Simulation summary

Q: What does LDA give for a film with its surfaces parallel to the (110) planes of CuAl (slab thickness of about 14 Å) (remark: doubtful)?
A: The DOS near EF (about ±0.2 eV) is 0.349 states/eV per atom.

Q: What does PBE give for the WNb2CN2(010) surface (Amm2, No. 38) (slab thickness = 8.8 Å)?
A: The DOS near EF (about ±0.2 eV) is 0.471 states/eV per atom.

Q: What does PBEsol give for AgS (C2/c, No. 15)?
A: The DOS near EF (about ±0.2 eV) is 0.358 states/eV per atom and the mean magnitude of the group velocity on the Fermi surface is 6.026 10⁵ m/s.

Task: estimate the PBE result for the MnP-type PtGe(010) surface (slab thickness = 9.2 Å).
Answer: DOS near EF (about ±0.2 eV) 0.451 states/eV per atom

Task: estimate the r2SCAN result for Cu3Au-type Zn3Ti.
Answer: DOS near EF (about ±0.2 eV) 0.731 states/eV per atom and mean magnitude of the group velocity on the Fermi surface 3.791 10⁵ m/s

Q: What does r2SCAN give for D022 Al3V (remark: doubtful)?
A: The DOS near EF (about ±0.2 eV) is 0.163 states/eV per atom.

Q: What does PBE give for the (11-20) surface of WC-type NbN (P-6m2) (4.4 Å film)?
A: The DOS near EF (about ±0.2 eV) is 0.905 states/eV per atom.

Task: estimate the r2SCAN result for the Mo2VGeSi5(010) surface (Cm, No. 8) (slab thickness = 4.5 Å).
Answer: DOS near EF (about ±0.2 eV) 0.603 states/eV per atom

Q: What does PBE give for a film with its surfaces parallel to the (001) planes of MnMgGe (slab thickness of about 13 Å) (remark: doubtful)?
A: The DOS near EF (about ±0.2 eV) is 0.562 states/eV per atom and the electron spin polarization in an energy window around EF is -35.05 %.

Task: estimate the PBE result for the anti-CdI2-type Ti2O(10-10) surface (slab thickness = 15.3 Å).
Answer: DOS near EF (about ±0.2 eV) 0.927 states/eV per atom

Task: estimate the LDA result for a film with its surfaces parallel to the (001) planes of Cu (slab thickness of about 11 Å) (remark: doubtful).
Answer: DOS near EF (about ±0.2 eV) 0.292 states/eV per atom

Q: What does PBE give for the (100) surface of CuSn4AuBi4 (C2) (9.9 Å film)?
A: The DOS near EF (about ±0.2 eV) is 0.393 states/eV per atom.

Q: What does PBE give for the bcc Nb(110) surface (slab thickness = 9.4 Å)?
A: The DOS near EF (about ±0.2 eV) is 1.351 states/eV per atom.

Q: What does PBE give for the ε-FeSi-type NiSi(001) surface (slab thickness = 6.7 Å)?
A: The DOS near EF (about ±0.2 eV) is 0.379 states/eV per atom.

Task: estimate the PBE result for Au3K2 (Immm, No. 71).
Answer: DOS near EF (about ±0.2 eV) 0.210 states/eV per atom

Task: estimate the PBEsol result for the ZnPdTi2(110) surface (P4/mmm, No. 123) (slab thickness = 4.5 Å).
Answer: DOS near EF (about ±0.2 eV) 1.707 states/eV per atom

Task: estimate the LDA result for a two-dimensional (2D) nanosheet of TaZrHfSe6 (P312, No. 149) (1 layer thick).
Answer: DOS near EF (about ±0.2 eV) 0.406 states/eV per atom

Task: estimate the r2SCAN result for the InSn(010) surface (C2/m, No. 12) (slab thickness = 11.8 Å) (remark: doubtful).
Answer: DOS near EF (about ±0.2 eV) 0.435 states/eV per atom

Q: What does PBE+D3(BJ) give for Ge2SiC (R3m, No. 160)?
A: The DOS near EF (about ±0.2 eV) is 0.139 states/eV per atom.

Q: What does PBE give for the (110) surface of β-brass (CuZn) (Pm-3m) (8.2 Å film) (remark: doubtful)?
A: The DOS near EF (about ±0.2 eV) is 0.285 states/eV per atom.

Q: What does optB88-vdW give for the ZrHfN2(110) surface (P4/mmm, No. 123) (slab thickness = 9.0 Å)?
A: The DOS near EF (about ±0.2 eV) is 0.420 states/eV per atom.

Task: estimate the PBE result for the MoWSi4(110) surface (P4/mmm, No. 123) (slab thickness = 9.0 Å).
Answer: DOS near EF (about ±0.2 eV) 0.454 states/eV per atom

Task: estimate the revPBE result for the PtNi(11-20) surface (R-3m, No. 166) (slab thickness = 8.0 Å).
Answer: DOS near EF (about ±0.2 eV) 1.653 states/eV per atom, electron spin polarization in an energy window around EF -68.94 % and largest local spin magnetic moment μ_spin 0.971 μB

Q: What does PBEsol give for the MoC(110) surface (F-43m, No. 216) (slab thickness = 8.2 Å)?
A: The DOS near EF (about ±0.2 eV) is 0.611 states/eV per atom.